Simulation summary

Within DFT-r2SCAN, Ba₈Sb₃AsH₄ (I4mm) is found to have a formation energy of -1.09 eV per atom.
Within MS1, BaZnO₂ (barium zinc oxide) (Cmcm) is found to have a formation energy of -2.10 eV per atom.
Within PET-OMAD-S (machine-learned potential), LaRhGa (P6₃/mmc) (remark: doubtful: it relaxed to a cell whose proportions differ from the given one's by over 8%) is found to have a formation energy of -0.75 eV per atom.
CdZnGe₂O₆ (C2/c) was studied in DFT-PBEsol, where its formation energy equals -1.58 eV per atom.
Within DFT-PBEsol, SnGe5Se3Te3 (Cm) is found to have a formation energy of -0.19 eV per atom.
Within DFT-HSE06, BaHfP₂ (R3̄m) (remark: doubtful: it includes the strain energy of another functional's geometry) is found to have a formation energy of -1.26 eV per atom.
Within BEEF-vdW, Ir4AgRh2 (Amm2) (remark: doubtful: it includes the strain energy of another functional's geometry) is found to have a formation energy of 0.19 eV per atom.
Ni3CuAl2 (P4/mmm) was studied in vdW-DF-cx (remark: doubtful: it includes the strain energy of another functional's geometry), where its formation energy equals -0.46 eV per atom.
Within r2SCAN+rVV10, MgP₄ (magnesium tetraphosphide) (P2₁/c) (remark: doubtful: it includes the strain energy of another functional's geometry) is found to have a formation energy of -0.40 eV per atom.
Within DFT-HSE06, AgAlSe₂ (silver aluminium diselenide) (R3̄m) (remark: doubtful: it includes the strain energy of another functional's geometry) is found to have a formation energy of -0.68 eV per atom.
Within SevenNet-0 (machine-learned potential), Ni₂CuIn (I4/mmm) is found to have a formation energy of -0.08 eV per atom.
Y₄Hf₃O₁₂ (P1̄) was studied in DFT-r2SCAN, where its formation energy equals -3.97 eV per atom.
Ge₂BiSbTe₆ (Cm) was studied in PET-OMat-S (machine-learned potential), where its formation energy equals -0.10 eV per atom.
YTiO₃ (R3c) was studied in DFT-PBEsol, where its formation energy equals -3.28 eV per atom.
Nb₃TaC₃ (Cmcm) was studied in DFT-PBEsol, where its formation energy equals -0.60 eV per atom.
Sc2Pd2Ga (Immm) was studied in DFT-PBEsol, where its formation energy equals -0.83 eV per atom.